SiO2/4H-SiC (polar faces), O vacancy with added F (charge -1; 0.8 Å into the amorphous SiO2 from the interface at the Si face (0001) of 4H-SiC; nearest its centre are F at 1.0 Å, Si at 1.6 Å and Si at 1.9 Å) in a stack by PBEsol on HSE06 geometries (remark: atoms' shifts narrowly missed their lab check; one small model of the interface; the passivant doesn't stay bonded at the defect) -> initial-state shift in the 2p binding energy of one silicon atom caused by the defect centered 1.6 Å away -0.49 eV, initial-state shift in the 2p binding energy of one silicon atom caused by the defect centered 1.9 Å away -0.45 eV, initial-state shift in the 1s binding energy of one oxygen atom caused by the defect centered 2.3 Å away -0.58 eV, initial-state shift in the 1s binding energy of one carbon atom caused by the defect centered 2.4 Å away -0.73 eV, initial-state shift in the 2p binding energy of one silicon atom caused by the defect centered 2.5 Å away -0.43 eV, initial-state shift in the 1s binding energy of one carbon atom caused by the defect centered 2.7 Å away -0.36 eV
SiO2/Si(111) stack, Si dangling bond (backed by two O and one Si) with added F (charge 0; 1.6 Å into the amorphous SiO2 from the interface; nearest its centre are F at 0.8 Å, Si at 0.8 Å and O at 2.0 Å) in a stack by PBEsol on HSE06 geometries (remark: atoms' shifts narrowly missed their lab check; one small model of the interface) -> initial-state shift in the 2p binding energy of one silicon atom caused by the defect centered 0.8 Å away 0.77 eV, defect-induced ΔE_B(O 1s) (initial state, averaged over 2 atoms 2.0 Å from the defect center) 0.21 eV, initial-state shift in the 2p binding energy of one silicon atom caused by the defect centered 2.7 Å away 0.18 eV, initial-state shift in the 1s binding energy of one oxygen atom caused by the defect centered 3.1 Å away -0.39 eV, initial-state shift in the 2p binding energy of one silicon atom caused by the defect centered 3.1 Å away 0.10 eV, initial-state shift in the 2p binding energy of one silicon atom caused by the defect centered 3.4 Å away 0.13 eV